Computed values

- Ta2ScYO8 (space group P2), +1.6% biaxial (001) strain at constant perpendicular cell length: GLLB-SC calculated band gap 6.9 eV
- CdGeI6, 2D sheet, biaxially strained in plane by -0.8%: PET-OMAD-S (machine-learned potential) energy relative to the unstrained cell 0.457 meV/atom, mean in-plane stress, positive in tension -0.170 N/m
- LiRu2CuO6 (space group R32): DFT (PBE) density 6.020 g/cm³, mean distance to the nearest neighbour 1.915 Å, lattice constant a 5.133 Å, lattice constant c 13.37 Å, mean distance from the Ru site to its 6 nearest neighbours 1.968 Å
- Cd2MgO3 (space group P-3m1), biaxial ε∥ = +2%, (0001) plane: DFT (PBE) (remark: without LO-TO splitting) top optical phonon 462 cm⁻¹